With PBEsol+D3, we obtain for C4H15B11Br6Ge in P-1 (remark: doubtful) a hole effective mass (harmonic mean over directions) of 2.598 m0.